Calculated properties

Within HSE06-D3(BJ)//r2SCAN+rVV10, the reaction O-Y(MeCp)2* + O3 → O-Y(MeCp)(MeCpO3)* (oxidant's insertion; following O-H* + Y(MeCp)3 → O-Y(MeCp)2* + MeCpH; the grafted Y is bonded to one O and one OH of the surface) on α-cristobalite SiO2(101) with 4.9 single silanols per nm² (1.63 nm² cell) (remark: not checked against measurements; an electron probably moves on adsorption; its electronic state is in doubt; the surface has already gained unpaired spins) is found to have an adsorption energy before reaction, E(adsorbed) − E(separated) of -0.50 eV. The reaction SiCl2(g) + H* → SiHCl2* (insertion in a surface bond) at a surface Ge atom on Ge(111) surface covered with adsorbed hydrogen (1.25 nm² supercell) was studied in rev-vdW-DF2//r2SCAN+rVV10 (remark: not checked against measurements), where its adsorption energy before reaction, E(adsorbed) − E(separated) equals -0.48 eV and its reaction energy ΔE, separated reactants → product equals -1.80 eV.